With ωB97M-V/SMD//B3LYP-D4, we obtain for the transition state of the first step in aqueous-phase Ga-As cleavage of the GaAs model compound Ga(OH)2(H2O)-AsH2 by H2O (4 further explicit waters, in pure water, hydrolysis; at this point: H transfer) a Ga-As Wiberg bond order (bond to the leaving group) of 0.77, an intrinsic atomic orbital charge on the central Ga of 1.14 e and an intrinsic atomic orbital charge on the leaving As of 0.11 e.